DFT results

According to r²SCAN, with a whole hole, tetragonal Ag2AlBS4 (I-4, tetragonal) (element: B, hole: whole) has a first inflection of the B K edge with a whole hole of 192.3 eV, a first peak of the B K edge with a whole hole of 192.8 eV, a cross-section at the first peak of the B K edge with a whole hole of 12.593 Mb and a tallest peak of the B K edge with a whole hole of 192.8 eV.